First-principles data

PbSnGe5Se5Te2 (space group #44) by DFT-r2SCAN -> average volume per atom 26.6 A^3/atom